β-Si3N4, Na interstitial (Na_i); HSE (remark: a lower state may be missing; a further charge may be stable; this method missed its lab check); max. stable charge state q 1 e; lowest stable charge state 0.00 e
β-Ga2O3, Ga-site W (W_Ga), Ga site with O coordination number 6 and average bond distance 2.00 Å, supercell moment 2 μB for charge +1, 3 μB for charge 0; HSE (remark: the carrier changes its orbital on the way; the host also self-traps holes; from an extrapolated curve; such barriers missed their lab check, and real ones can be far lower); classical barrier for hole capture at charge state 0 (configuration-coordinate diagram) 2.22 eV
rock-salt MgO, Mg-site Hf (Hf_Mg), +2 charge state, 1 × 10²⁰ defects per cm³, excluding phonon scattering by free carriers; PBEsol (partly with r2SCAN force constants) + T-matrix and Boltzmann transport (remark: the same calculation in r2SCAN missed its lab check on dopants that give free carriers; the defect's scattering is probably a little low); lattice thermal conductivity at room temperature with a boundary scattering length of 20 nm 15.7 W/(m·K); lattice thermal conductivity at room temperature with a boundary scattering length of 100 nm 23.1 W/(m·K); lattice thermal conductivity at room temperature with a boundary scattering length of 1000 nm 29.1 W/(m·K)
non-crystalline In–Ga–Zn oxide with [In]:[Ga]:[Zn] = 2:1:1, In atom (neighbours O at 2.14, 2.18, 2.19, 2.20, 2.27 and 2.29 Å; nearest metal Ga at 3.02 Å; 3.91 Å from the defect) at an O vacancy (charge +1; the missing O was bonded to 2 In and 1 Ga; nearest metals In at 1.9 Å, Ga at 2.2 Å, In at 2.2 Å, Zn at 3.8 Å and In at 3.9 Å); r²SCAN (remark: a learned potential made the glass; this form is never the stable one in HSE06); s-projected atomic spin population (PAW sphere) -0.001 electrons; p component of the local spin magnetization in the PAW sphere -0.001 electrons; d spin density integrated over the atom's PAW sphere 0.000 electrons
Ti⁻ + NH3 channel in DEA to Ti(NH3) in the gas phase; ωB97M-V//ωB97X-D3(BJ) (remark: not checked against measurements); minimum energy thermochemically required for the reaction at 0 K 0.56 eV
gaseous RhF2(NH2), name: amidodifluororhodium; r2SCAN-D4//ωB97X-D3(BJ) (remark: a ground state's spin is unsure); singlet–triplet electronic energy gap (ES − ET) 0.09 eV
MoH2* → MoH* + H* on the Mo/N-terminated β-Mo2N(001) surface; r2SCAN+rVV10//rev-vdW-DF2 (remark: the same calculation in rev-vdW-DF2 missed its lab check); ETS − EIS, with the adsorbed reactant as initial state 0.78 eV
the reaction HI* + Cl* → HCl* + I* on Ru(0001) precovered with 7.9 Cl per nm², 1.02 nm² cell; r2SCAN+rVV10//rev-vdW-DF2 (remark: the same calculation in rev-vdW-DF2 missed its lab check on clean surfaces' barriers; the barrier may be too high, as the path starts above the reactants' lowest state; it binds differently on the clean surface); ΔETS relative to the clean surface (gas-phase reference for both) 3.12 eV
elementary step Ti(NH2)Cl4* → TiCl4* + NH2* on TiN(100) with mixed N/Ti termination; rev-vdW-DF2; Ti-N bond length in the transition state (breaking bond) 2.95 Å; ν_imag of the transition state (magnitude, slab frozen) 167 cm-1; net QTAIM charge on the adsorbate in the transition state -1.26 e; E_ZPE(TS) − E_ZPE(IS) -0.01 eV
amorphous In-Ga-O with In:Ga = 1:1, O atom (bonded to 2 In and 2 Ga; 2.74 Å from the defect) at interstitial H (charge -1; as H on metal; nearest metals In at 1.9 Å, In at 2.3 Å, In at 2.7 Å, In at 3.2 Å and Ga at 3.4 Å); r²SCAN (remark: not checked against measurements; a learned potential made the glass; usually not the lowest form at this charge; without the cell's charged background, about 0.2 eV higher per unit of positive charge; with the core hole its sign may differ); initial-state contribution to the O 1s binding energy shift from the average over O atoms in the defect-free film 0.04 eV; O 1s binding energy shift without final-state effects, relative to the same atom in the absence of the defect -0.10 eV
isolated Co adatom on Co(0001) with 0.25 ML of Mg substituted into the surface layer; transition-state theory on RPBE (remark: not checked against measurements; the added element's arrangement is assumed; the prefactor is assumed, and may be tenfold off); single-path rate of place exchange between adatom and surface atom at 25 °C 2.6e-11 s⁻¹; single-path rate of place exchange between adatom and surface atom at 100 °C 1.3e-06 s⁻¹; single-path rate of place exchange between adatom and surface atom at 250 °C 0.28 s⁻¹; single-path rate of place exchange between adatom and surface atom at 400 °C 260 s⁻¹
free pair of neutral yttrium and bismuth atoms, lowest state found, referenced to the free atoms; scalar-relativistic ωB97M-V (remark: not checked against measurements; lacks spin-orbit coupling, which matters here); interaction potential at an internuclear distance of 1.1 Å 198.0 eV; interaction potential at an internuclear distance of 1.2 Å 134.2 eV; interaction potential at an internuclear distance of 1.3 Å 92.34 eV; interaction potential at an internuclear distance of 1.4 Å 63.87 eV; interaction potential at an internuclear distance of 1.5 Å 44.10 eV; interaction potential at an internuclear distance of 1.6 Å 30.20 eV